DFT results

| formula | symmetry | theory | r²SCAN energy gap without spin-orbit interaction [eV] |
|---|---|---|---|
| potassium thioarsenite | P2_13 | r2SCAN | 2.97 |
| ordered SrHf0.25Ti0.75O3 | Cmmm | r2SCAN | 2.30 |
| C10H6N2O2 | P-1 | r2SCAN | 2.02 |
| CsTlGeF6 | P312 | r2SCAN | 5.10 |
| Fr2PoBr2Cl4 | I4/mmm | r2SCAN | 3.11 |
| TaRuAs | F-43m | r2SCAN | 0.88 |
| Cs4AgIBr2 | P2/m | r2SCAN | 2.36 |
| Li2SrZrCl8 | P-1 | r2SCAN | 3.51 |
| Ca5Si2As6 | Pbam | r2SCAN | 0.46 |
| K2SrPbO4 | P2/m | r2SCAN | 1.47 |
| BaTh(PO4)2 | C2 | r2SCAN | 5.55 |
| BaCa2F8 | C2/m | r2SCAN | 1.35 |
| Cs2LiGaCl6 | P-3m1 | r2SCAN | 4.03 |
| C12H16Cs2N12O16Zn | C2/m | r2SCAN | 5.01 |
| Ca3PbS4 | Pmmm | r2SCAN | 2.21 |
| olivine-type LiCdPO4 | - | r2SCAN | 4.07 |